{"compound": "ScAl7N8", "space_group": "Cm, no. 8", "system": "Pt_Al defect, atomically ordered alloy, substitution at the 2a Wyckoff site, 4 neighbouring N atoms, average site–N distance 1.91 Å", "method": "DFT-r2SCAN", "remark": "the spin is unsure", "local magnetic moment on the Pt atom in charge state 0, within its PAW sphere [μB]": 0.41, "local magnetic moment on the Pt atom in charge state -2, within its PAW sphere [μB]": 0.43}